First-principles data

According to r2SCAN+rVV10, tetrakis(dimethylamido)molybdenum adsorbed on a full inhibitor layer of bis(dimethylamino)dimethylsilane (bound by SiMe2(NMe2)2 → SiC4H12N* + C2H6N*; 1.1 per nm²) on clean TiN(100) surface (in-plane cell area 1.78 nm²) (remark: its electronic state is in doubt) has a shortest distance from the molecule's H to the surface's Ti of 2.99 Å, a height of the precursor's Mo above the undisturbed layer's top heavy atom of 3.0 Å and a net Bader charge of the adsorbed molecule of -0.01 e.
At the r2SCAN+rVV10 level, H2 adsorbed on a-TiO2 (4.1 OH/nm²) after the reaction O-H* + Ru(tmm)(CO)3 → O-Ru(CO)3(tmm·H)* (in-plane cell area 1.46 nm²) (remark: one patch of a glass that a learned potential made) shows a shortest distance from the molecule's H to the surface's Ti of 2.74 Å and a net Bader charge of the adsorbed molecule of 0.00 e.